1. amorphous phase of InGaZnO₄ (3 K/ps quench), Ga atom (neighbours O at 1.83, 1.84, 1.84 and 1.92 Å; nearest metal Zn at 3.16 Å; 2.75 Å from the defect) at interstitial H (charge 0; as H on metal; nearest metals Zn at 1.8 Å, Ga at 2.7 Å, Zn at 2.8 Å, Ga at 3.1 Å and Ga at 3.2 Å): r²SCAN (remark: a learned potential made the glass; this form is never the stable one in HSE06) integrated s spin density within the atom's PAW sphere -0.001 electrons, atomic p spin population (PAW sphere) -0.002 electrons, local d spin magnetization in the PAW sphere 0.000 electrons